Simulation summary

monoclinic hafnium dioxide, N on the O site, O site, CN = 3 (Hf), d_avg = 2.08 Å, M = 1 μB (q = +4), 0 μB (q = +3), metastable at q = +4
functional: DFT-HSE06
remark: it has rearranged away from the named sites; one charge is never the lowest (negative U); such energies were too low in their lab check
vertical emission energy for radiative electron capture at charge state +4: 3.16 eV

loss of neutral CH3 from NiPr⁻ to form CH3CHN⁻ in the gas phase, parent molecule: isopropylnitrene
functional: ωB97M-V//ωB97X-D3(BJ)
remark: not checked against measurements
E_diss at 0 K: 0.55 eV

Al on In's site near the interface of amorphous Al2O3 on amorphous In3GaZn2O8, 2.3 Å into the amorphous In3GaZn2O8 from interface 1
functional: HISS
remark: one site in one model; the same calculation in HSE06 missed its lab check
trap energy ET − EV for the +2/0 transition, with respect to the a-In3GaZn2O8 valence band: 1.53 eV

the reaction cyclo[CH2CH2CH2CHCH2CH2CHCH]* → cod* + H* on Cu(111), cod: 1,5-cyclooctadiene
functional: optB88-vdW//rev-vdW-DF2
remark: not checked against measurements
reaction energy with each species adsorbed separately: -0.13 eV

gaseous GeMeF3
functional: PBE0-D3(BJ)
μ: 3.78 D
HOMO energy level: -10.57 eV
calculated HOMO-LUMO separation: 9.73 eV
zero point energy: 115.6 kJ/mol
molar entropy under standard conditions of pressure, 298 K: 335 J/(mol K)
strongest IR band position (harmonic): 738 cm-1

B2 IrAl
functional: DFT-r2SCAN
remark: not checked against measurements
Drude plasma frequency squared, (ħω_p,D)²: 19.0 eV²

H-terminated Si(100)-(2×1) (one H per dimer atom), band of the rock of CH3 bonded to N (mixed with the rock of CH3 bonded to C; the higher in wavenumber of 2 such; one mode per cell) at the reacting site after the step Si-H* + Hf(NEtMe)4 → Si-NEtMe* + HfH(NEtMe)3, computational cell 1.2 nm² in area
functional: rev-vdW-DF2
remark: the product may have lower forms
harmonic vibrational frequency: 1203 cm-1

an isolated pair of neutral Li and F atoms, lowest electronic state found
functional: scalar-relativistic r²SCAN
E(next) − E(lowest) for the electron configurations found at R = 0.1 Å: 0.82 eV
E(next) − E(lowest) for the electron configurations found at R = 0.125 Å: 0.65 eV
E(next) − E(lowest) for the electron configurations found at R = 0.15 Å: 0.65 eV

ionizing collision of an electron with a free MoF2Cl4 molecule producing MoF2Cl3 + Cl⁺ + 2e
functional: PBE0-D3(BJ)//ωB97X-D3(BJ)
remark: not checked against measurements
0 K thermochemical threshold energy: 14.45 eV

C(ad) layer on Sc/Si-terminated ScSi(010) (cell edges c < a < b), slab area 1.16 × 10⁻¹⁴ cm² per cell
functional: optB88-vdW//rev-vdW-DF2
remark: not checked against measurements; the surface itself rearranges; may be far too high, as forms that rebuild the surface were set aside
ΔEf per adsorbate at 10.3 nm^-2 vs. CH4(g) and H2(g), mean: 1.97 eV

amorphous InGaZnO4, Zn atom (neighbours O at 2.02, 2.04, 2.06, 2.18 and 2.19 Å; nearest metal In at 3.01 Å; 2.25 Å from the defect) at interstitial H (charge +1; as a hydroxyl; nearest metals Zn at 2.2 Å, In at 2.6 Å, Ga at 2.7 Å, In at 2.8 Å and Ga at 2.9 Å)
functional: r²SCAN ΔSCF
remark: not checked against measurements; a learned potential made the glass; without the cell's charged background, about 0.2 eV higher per unit of positive charge
zinc 2p core-level binding energy minus its mean value in the film without defects: 0.42 eV

CF3⁻ + SnH fragmentation channel of gas-phase SnH(CF3)⁻
functional: ωB97M-V//ωB97X-D3(BJ)
remark: not checked against measurements
E_diss at 0 K: 2.29 eV

dissociative ionization of gas-phase GeCl2Br by electron impact to give GeClBr⁺ + Cl + 2e⁻
functional: r²SCAN-D4//ωB97X-D3(BJ)
remark: not checked against measurements
0 K thermochemical threshold energy: 11.91 eV

SiC(ads) on Ir(211)
functional: rev-vdW-DF2
remark: this method missed its lab check
energy of formation from CH4(g), SiH4(g) and H2(g): -0.33 eV

the reaction Al(hfac)(CH3)2* → Al(hfac)(CH3)* + CH3* on Rh(111), hfac: hexafluoroacetylacetonate
functional: optB88-vdW//rev-vdW-DF2
remark: this method puts whole depositions too far uphill; a bond is so stretched that an adsorbate may be little more than its pieces
reaction energy with each species adsorbed separately: -0.35 eV

an extra Rh atom in fluorosilicate glass (SiOF) with 7% F, charge +3, Fermi level at mid-gap, mean over cells' lowest sites
functional: DD-PBE0 on r²SCAN geometries
remark: not checked against measurements; the glass is a bond-switching model
solution energy relative to a free Rh atom: 5.61 eV

(CH3)3CNH2* → CH3C(CH2)(CH3)NH2* + H* on EtCp-precovered Ru(0001) (1.9 EtCp/nm²), slab area 1.59 × 10⁻¹⁴ cm² per cell
functional: rev-vdW-DF2
remark: this method missed its lab check on clean surfaces' barriers
activation barrier relative to the adsorbed reactant: 0.71 eV

interstitial H in amorphous Ga2O3, 180-atom sample no. 2
functional: HSE06 + transition-state theory with r²SCAN prefactors
remark: a learned potential made the glass; the activation energy is too high, to judge by measurements
base-10 logarithm of the defect diffusivity in cm²/s at 100 °C, Fermi energy at the conduction band edge, with trapping at charge -1: -22.3
base-10 logarithm of the defect diffusivity in cm²/s at 200 °C, Fermi energy at the conduction band edge, with trapping at charge -1: -17.8
base-10 logarithm of the defect diffusivity in cm²/s at 300 °C, Fermi energy at the conduction band edge, with trapping at charge -1: -14.9
base-10 logarithm of the defect diffusivity in cm²/s at 400 °C, Fermi energy at the conduction band edge, with trapping at charge -1: -12.8

Si-terminated fluorite NiSi2(111) under a thin melt-quenched Ru layer, 30 at./nm² overlayer, 2-sample average, terminating plane 0.78 Å above the next (Ni) plane as cut, in-plane cell area 151 Å²
functional: PBEsol + Boltzmann transport
remark: the same calculation in r2SCAN missed its lab check on pure metals; a learned potential made the layer; so thin a layer can crystallize, which makes the result depend on the cell
1 - p (0 for a specular surface): 0.740
(ρ_film − ρ0)·t/2 for a thick film with two identical surfaces: 20.97 μΩ cm nm

titanium trialuminide in I4/mmm, F substituting for Al in an off-center position, Al 4d site, D0_22 structure
functional: DFT-r2SCAN
point-defect relaxation volume from a 256-site supercell calculation: 2.7 Å³
d_min(defect–Al): 1.83 angstrom
Δr(F), displacement of the defect atom from the site centre: 1.07 angstrom

metathesis reaction VOCl3 + Si2H6 → VH(O)Cl2 + SiH3SiH2Cl in the gas phase
functional: transition-state theory with Eckart tunneling on ωB97M-V//ωB97X-D3(BJ)
remark: not checked against measurements
log10 of the per-collision reaction probability at 100 °C in the high-pressure limit: -18.7
log10 of the per-collision reaction probability at 200 °C in the high-pressure limit: -15.8
log10 of the per-collision reaction probability at 300 °C in the high-pressure limit: -14.0
log10 of the per-collision reaction probability at 400 °C in the high-pressure limit: -12.6

gas-phase reaction RhCl(PF3)2 + H2 → RhH(PF3)2 + HCl
functional: PBE0-D3(BJ)
remark: not checked against measurements
ΔrH(298 K): 84.6 kJ/mol
reaction entropy at a temperature of 298 K and a pressure of 1 bar: 30 J/(mol K)

wurtzite ZnO containing 33.3 at.% magnesium relative to total cations, biaxially strained (+2%) (0001) film, single Zn32Mg16O48 SQS, coherent polarization reversal through the layered hexagonal phase
functional: DFT (LDA)
spontaneous polarization Ps (half the switched charge along c): 75.1 μC/cm2

amorphous Al2O3 surface with an OH density of 7.2 nm⁻², reaction O-H* + PH2(tBu) → O-PH2* + isobutane (PH2(tBu) = (tert-butyl)phosphine), 1.11 nm² of surface per supercell
functional: r²SCAN+rVV10
remark: one patch of a glass that a learned potential made; other bonds change too; the slab has a lower form
Bader net atomic charge of the reacting O at the saddle point: -1.46 e
Bader net atomic charge of the reacting H at the saddle point: 0.58 e
Bader net atomic charge of the reacting P at the saddle point: 1.53 e
Bader net atomic charge of the reacting C at the saddle point: -0.20 e

amorphous 5:1:6 indium-gallium-zinc oxide, O atom (of those within 4 Å) whose 1s level changes most at an O vacancy holding one H (charge -1; with two electrons trapped on metals)
functional: LAK ΔSCF on r²SCAN geometries
remark: not checked against measurements; a learned potential made the glass; most sites may ionize in a larger cell; some sites aren't minima in HSE06; some sites include a lasting rearrangement of the glass; most sites are probably less stable than at charge +1
1-standard-deviation spread of the O 1s XPS chemical shift over 12 sites: 0.48 eV

amorphous In-Ga-Zn oxide (In:Ga:Zn = 1:3:2), O atom (bonded to 2 Ga and 2 Zn at 1.84 to 2.16 Å), defect-free, quenched sample 4
functional: HSE06 on r²SCAN geometries
remark: such values missed their lab check; a learned potential made the glass; the sign means little, as η is near 1
oxygen-17 quadrupolar coupling C_Q: -3.01 MHz

adlayer of tmeda on Co/Si-terminated CoSi(100), 1.56 nm² cell, tmeda: tetramethylethylenediamine
functional: rev-vdW-DF2
work function at a coverage of 0.6 per nm²: 3.61 eV
mean net charge per adsorbate from Bader analysis, coverage 0.6 per nm²: 0.13 e
work function at a coverage of 1.3 per nm²: 2.79 eV
mean net charge per adsorbate from Bader analysis, coverage 1.3 per nm²: 0.03 e
work function at a coverage of 2.6 per nm²: 2.88 eV
mean net charge per adsorbate from Bader analysis, coverage 2.6 per nm²: 0.01 e

anosovite-type tritantalum pentanitride, Cr interstitial defect, using elemental reference phases for the atomic chemical potentials
functional: r²SCAN with HSE06 band edges
remark: a lower state may be missing; not checked against measurements
ΔHf (EF = E_VBM + Eg/2): -0.94 eV
lowest-formation-energy charge state at midgap: 2 e

gaseous RhCp
functional: r²SCAN-D4//ωB97X-D3(BJ)
remark: the singlet is spin-contaminated, so the true gap may be twice this
singlet–triplet gap (ES − ET): 24.7 kJ/mol

transition state 1 of the Ge(SiH3)2F-SiH3 + OH⁻ reaction in water (Ge–Si scission, cluster model of SiGe), 3 further explicit waters, etchant at 1 mol/L, associative path; at this point: Ge-O forms and 2 H transfers
functional: B3LYP-D4/C-PCM
interatomic distance r(Ge-Si) for the bond to the departing group: 2.401 angstrom
magnitude of the imaginary vibrational frequency: 727 cm-1
Ge···O distance for the bond being formed: 2.635 angstrom
entering group–reaction centre–leaving group angle: 82 deg

gas-phase reaction TaF4I → TaF4 + I
functional: ωB97M-V//PBE0-D3(BJ)
bond dissociation energy at 298 K (as an enthalpy): 245.2 kJ/mol
ΔG (298 K, 1 bar): 206 kJ/mol
ΔG (500 K, 1 bar): 178 kJ/mol
ΔG (700 K, 1 bar): 150 kJ/mol

nickel disilicide(331) surface, fluorite-type, no reconstruction, stoichiometric stepped surface with (111) terraces ending in a full Si-Ni-Si layer, edge termination ranked most stable by PBEsol at the midpoint of the chemical potential range, minimum coordination number 6 (on Ni)
functional: RPBE on rescaled PBEsol geometries
remark: not checked against measurements
work function φ: 4.6 eV